First-principles data

At the MACE-MPA-0 (machine-learned potential) level, HfTiWN3 (I4mm) shows a VRH shear modulus G of 96.56 GPa, a Young's modulus E in the Hill approximation of 259.0 GPa, an elastic modulus C11 of 504.2 GPa, an elastic modulus C12 of 288.0 GPa, an elastic modulus C13 of 177.8 GPa and an elastic modulus C33 of 296.8 GPa. At the PET-OMAD-S (machine-learned potential) level, PtInSn (F-43m) shows a VRH shear modulus G of 24.78 GPa, a Young's modulus E in the Hill approximation of 68.52 GPa, a highest phonon frequency at q = 0 for the cell used in the calculation of 166.1 1/cm, an excess enthalpy over a mechanical mixture of Fm-3m PtSn2 and Fm-3m PtIn2 of -31.33 meV per atom, a Poisson's ratio from the Hill-averaged bulk and shear moduli of 0.382 and a polycrystalline longitudinal elastic wave velocity v_l of 3.458 km s⁻¹.